Computed values

r2SCAN+rVV10 predicts that AgAlTeS in I212121, No. 24 has a mean Bader basin volume (Ag) of 22.7 Å³, a mean Bader basin volume (Al) of 6.5 Å³, a mean Bader basin volume (Te) of 41.6 Å³ and a mean Bader basin volume (S) of 30.1 Å³.
r2SCAN shifted to the HSE06 gap + SOC gives ordered Rb0.5K0.5I in R-3m, No. 166 an onset of direct absorption at 1 per μm of 4.67 eV, a theoretical onset above band gap of 0.02 eV, an onset of direct absorption at 10 per μm of 5.64 eV, a direct absorption at 589 nm of 0.00 per μm and an efficiency of an ideal solar cell 0.5 μm thick by direct absorption of 0.0 %.
DFT (r2SCAN) gives Pd4Zn3In2 in C2/m, No. 12 a mean Bader basin volume (Pd) of 17.8 Å³, a mean Bader basin volume (Zn) of 12.8 Å³ and a mean Bader basin volume (In) of 15.6 Å³.
DFT (r2SCAN) predicts that V2Rh3In in P4/mmm has a resistivity times mean free path along worst axis of 19.5 ×10⁻¹⁶ Ω m².
r2SCAN+U gives Cu3ZnW4O16 in P1, No. 1 an electrons per atom (filled shells, O 2p) of 4.9 and a band centre from the valence band top (filled shells, O 2p) of -2.95 eV.
r2SCAN+U+rVV10 gives Cs3Mo2Br9 in P63/mmc, No. 194 an electrons per atom (filled shells, Cs 5p) of 6.0, a band centre from the valence band top (filled shells, Cs 5p) of -6.83 eV, an electrons per atom (filled shells, Mo 4d) of 4.7, a band centre from the valence band top (filled shells, Mo 4d) of -2.53 eV, an electrons per atom (filled shells, Br 4p) of 5.5 and a band centre from the valence band top (filled shells, Br 4p) of -1.77 eV.
DFT (r2SCAN) predicts that BaAu2Ga2Sn in P-3m1, No. 164 has a states at Fermi level with spin-orbit coupling of 0.39 per eV per atom.
r2SCAN+U predicts that Ca2MnIrO6 in P21/m, No. 11 has a volume of 11.4 Å³ per atom.
DFT (r2SCAN) predicts that LaY5P6 in C2/m (remark: metallic, and in good metals electrons carry most of the heat) has a bulk over shear modulus of 1.45, a longitudinal sound speed of 6.10 km/s, a transverse sound speed of 3.66 km/s, a mean sound speed of 4.05 km/s, a Debye temperature of 419 K and a minimum lattice thermal conductivity of 0.90 W/(m K).
DFT (r2SCAN) predicts that ScCu4Ag in F-43m, No. 216 has a shear modulus of 51.5 GPa, a Young's modulus of 137 GPa, a Poisson ratio of 0.33, a density of 8.13 g/cm³, a hydrostatic bulk modulus of 132 GPa and a universal anisotropy index of 0.02.
DFT (r2SCAN) predicts that La3Cu4Al4 in I-43m, No. 217 has a nearest neighbours (Cu–Al) of 2.41 Å and a nearest neighbours (La–Cu) of 3.15 Å.
r2SCAN shifted to the HSE06 gap predicts that NaNpO(PO4) in C2/c, No. 15 has a refractive index at long wavelengths of 1.74, an electronic permittivity of 3.04, a refractive index at 589 nm of 1.78, a birefringence at long wavelengths of 0.210, a birefringence at 589 nm of 0.253 and a Abbe number of 26.